Simulation summary

We ran rev-vdW-DF2//r2SCAN+rVV10 on the ligand transfer F* + Ga(NMe2)3 → NMe2* + GaF(NMe2)2, which hands NMe2 to a top Al atom (originally bonded to 2 O and 2 F) on amorphous Al2O3 with 7.2 F/nm² (1.11 nm² cell) (remark: not checked against measurements; one patch of a glass that a learned potential made; the surface is metastable, as it has a lower form) and found that its initial-state adsorption energy E_ads (negative values indicate binding) is -1.90 eV, its E_rxn, isolated reactants to isolated products is 0.24 eV, its E(adsorbed products) − E(separated reactants) is -0.96 eV and its E_des(product) is 1.20 eV.

We ran r2SCAN+rVV10 on an M-phase (P21/c) Hf0.5Zr0.5O2 (110) film with 8 layers of metal ions and vacuum on both sides (Hf and Zr in alternate planes, with 3 HCl taken up on each face per 38 Å² cell) (remark: not checked against measurements; sensitive to the arrangement of H) and found that its cation interlayer relaxation Δd_1,2 vs. bulk (counted from the higher-E_vac surface) is 6.5 %, its cation interlayer relaxation Δd_2,3 vs. bulk (counted from the higher-E_vac surface) is -3.2 %, its cation interlayer relaxation Δd_3,4 vs. bulk (counted from the higher-E_vac surface) is 3.2 %, its cation interlayer relaxation Δd_4,5 vs. bulk (counted from the higher-E_vac surface) is -1.6 %, its cation interlayer relaxation Δd_5,6 vs. bulk (counted from the higher-E_vac surface) is 3.2 % and its cation interlayer relaxation Δd_6,7 vs. bulk (counted from the higher-E_vac surface) is -3.2 %.

When a fluorine dopant on an antimony site (F_Sb) in Al4Sb3As in P-43m (an ordered alloy) is calculated with r2SCAN+rVV10 with HSE06 band edges (remark: a charge may not be stable; a further charge may be stable), the highest stable charge state is 2 e and the lowest stable charge state is -2 e.

We ran PBEsol on r2SCAN geometries on the recoil ejection of SiBr from the surface of HBr/Si(100) at a coverage of 3.4 HBr per nm² (starting from the clean p(2×2) buckled-dimer surface) (kick along the outward normal to the group SiBr as a whole, which has 3 Si-Si bonds to the surface and whose Si lies 2.07 Å below the highest atom, 1.18 nm² cell at 0 K) (remark: the same calculation in r2SCAN missed its lab check on differences between elements' cohesive energies) and found that its frozen-fragment dissociation energy for loss of neutral SiBr is 6.41 eV.

When a titanium dopant on a gallium site (Ti_Ga) in β-Ga2O3 (on the Ga site with 6 O neighbours at a mean 2.00 Å, net spin 0 μB at charge +1 and 1 μB at charge 0) is calculated with DD-r2SCAN (remark: such values missed their lab check), the vertical PL energy, conduction band electron captured by the defect at q = +1 is 0.38 eV and the vertical photoionisation energy for electron release from charge state 0 is 2.68 eV.

When a Ta atom (in C10H31N5Ta, which has no bond to the surface; bonded to 5 N) of reacted Ta(NMe2)5 (turned into C10H31N5Ta (with H from the slab, with no bond to the surface)) on β-Si3N4(0001) slab terminated by 6.0 OH and 6.0 NH per square nanometer of surface (coverage 0.67 per nm²) is calculated with r2SCAN on r2SCAN+rVV10 geometries (remark: the surface is metastable, as it has a lower form; other products may be lower), the Ta Bader charge (ground state) is 2.51 e, the QTAIM charge of Ta in the presence of the core hole, including the hole's charge is 2.23 e and the Bader electron gain ΔN of the adsorbate in response to core ionization (overestimates the transferred charge) is 0.06.

When MoOCl3* dissociation to MoOCl2* + Cl* on O/Mo(110) with 10.7 O atoms/nm² (1.12 nm² cell) is calculated with harmonic transition-state theory on optB88-vdW//rev-vdW-DF2 (remark: the same calculation in rev-vdW-DF2 missed its lab check on clean surfaces' barriers; the layer has a lower arrangement that the search missed; the layer rearranges into a higher form than its reference, and a lower one may exist; may be too fast, as any rise to the separated fragments isn't counted), the common logarithm of the reaction probability per surface collision from the gas phase at 300 °C, layer blocking not included is 0.0.

When a Si dangling bond (backed by three Si) with added F near the interface of HfSiO4 on Si(001) (0.6 Å into the Si from interface 2, the lower (001) face of Si against HfSiO4) is calculated with HISS (remark: one site in one model; the site was built around H, so may be tight; a lower structure may be missing; not checked against measurements), the E_b(F) at constant q = 0 (vs. free F atom, E_b > 0 means bound) is 5.76 eV, the E_bind (isolated F atom reference, E_F = E_VBM(Si), > 0 if bound) is 5.55 eV, the binding energy E_b with respect to a free F atom (E_F at Si mid-gap, E_b > 0 if bound) is 5.76 eV and the F detachment energy to a free atom (electron chemical potential at the Si conduction band bottom, positive if bound) is 5.56 eV.

We ran r2SCAN ΔSCF on r2SCAN+rVV10 geometries on an O atom (in C5HF6O2; bonded to C; accepting 2 H bonds from O) of reacted hexafluoroacetylacetone (enol) (split into C5HF6O2 (on Hf) and H (on O)) on (-111)-oriented monoclinic HfO2 with a hydroxylated surface holding 2.3 terminal OH, 2.3 bridged OH and 2.3 H2O per square nanometre (coverage 0.76 per nm²) (remark: its lab check passed, but had no case like this; other products may be lower) and found that its O 1s binding energy (referenced to the vacuum level of the adsorbate-free surface, calibrated to one measured line) is 536.83 eV, its XPS chemical shift of O 1s from the substrate component is 2.10 eV, its O 1s initial-state shift vs. the substrate line is 1.40 eV and its relaxation contribution to the O 1s chemical shift with respect to the substrate peak is 0.70 eV.

When migration of the Sc_Y–V_Y pair in cubic Y2O3 in Ia-3 (path: the lowest for long-range travel, charge -3) is calculated with DFT (r2SCAN) (remark: a rival form or path lies close; not checked against measurements), the activation volume for migration (positive when the barrier increases with pressure) is 10.3 Å³, the strain derivative of the migration barrier for biaxial strain in the (001) plane (tensile positive), minimum over orientations is -193 meV/%, the rate of change of the diffusion barrier with equibiaxial tensile strain in the (001) plane, highest value over orientations is 17 meV/%, the lowest (signed) strain coefficient of the migration energy among orientations, under uniaxial tension along [110] is -104 meV/% and the (∂E_m/∂ε)_max over orientations, uniaxial stress along [110], tension positive is 50 meV/%.

When an O atom (bonded to 3 In and 1 Zn; 3.07 Å from the defect) at interstitial H (charge -1; as H on metal; nearest metals Zn at 1.7 Å, In at 1.9 Å, In at 3.1 Å, Zn at 3.2 Å and In at 3.2 Å) in non-crystalline In–Ga–Zn oxide with [In]:[Ga]:[Zn] = 4:1:1 is calculated with HSE06 on r2SCAN geometries (remark: such values missed their lab check; a learned potential made the glass; usually not the lowest form at this charge), the electric quadrupole coupling constant C_Q of the O-17 nucleus is -2.99 MHz.

We ran rev-vdW-DF2//r2SCAN+rVV10 on the reaction N-AlMe(OiPr)* + NH2 → N-Al(OiPr)(CH2)* + NH3 (hydrogen abstraction by a radical; following N-H* + AlMe2(OiPr) → N-AlMe(OiPr)* + CH4; the grafted Al is bonded to one N and one NH2 of the surface) on AlN(10-10) slab whose top Al atoms each carry one NH2 and whose top N atoms each carry one H (0.93 nm² cell) (remark: not checked against measurements) and found that its initial-state adsorption energy ΔE_ads (negative if energetically favourable) is -0.45 eV.